Calculated properties

NaLaZr$_2$O$_6$ [Fm$\bar{3}$m, #225] / HSE06@PBE (remark: doubtful) / calculated electronic band gap: 4.71 eV
Ga2Al2P3As [Amm2] / r²SCAN / calculated electronic band gap: 1.66 eV